Computed values

crystal, space group, method, result
Fe2Al2SiTe2, P-3m1, DFT (r2SCAN), bulk modulus B 35 GPa
In₂Rb₂TeS₃, "Fmm2, No. 42", hybrid DFT (HSE06), calculated band gap E_g 2.91 eV
AlSb, "F-43m, No. 216", a fit to the RPA's screening (on r²SCAN's bands), screening wavenumber 1.12 Å⁻¹
Bi₃Y₂Te (110), "P4/nmm, No. 129", r²SCAN+rVV10, γ_surf 0.65 J m-2